First-principles data

[DFT (r2SCAN)] BaPdAl in #198: heat of formation = -0.64 eV per atom
[DFT (r2SCAN)] Li2TiN2 in #142: heat of formation = -1.18 eV per atom
[DFT (r2SCAN)] Hf3Pb2C2 in #164: density = 12.23 g/cc, energy relative to competing phases = 66 meV atom⁻¹, atomisation energy per atom = 6.39 eV per atom, Fermi-level density of states = 0.60 per eV per atom
[r²SCAN+rVV10] CuInZrSe2S in #62: density = 5.60 g/cc, energy relative to competing phases = 57 meV atom⁻¹, atomisation energy per atom = 4.55 eV per atom